an isolated pair of neutral Ca and Pd atoms, lowest electronic state found, the interaction energy over the bare nuclei's repulsion by scalar-relativistic r2SCAN (remark: not checked against measurements) -> screening function (2 Å apart) -0.000348
P21/c Hf0.5Zr0.5O2 with 6.25% of the cations replaced by La, charge-balanced by O vacancies at 1.56% site concentration, clamped to the polar phase's (001) plane at -1% biaxial strain, in its own lowest orientation, one quasi-random Hf15Zr15La2O63 cell by DFT (LDA) (remark: not checked against measurements) -> mean static permittivity (at fixed strain) 18.6, static permittivity normal to the film (at fixed strain, with its long axis along the film's normal and its twofold axis in the film's plane) 15.9, mean optical permittivity 5.16, lowest principal static permittivity (at fixed strain) 15.7, middle principal static permittivity (at fixed strain) 19.5, highest principal static permittivity (at fixed strain) 20.5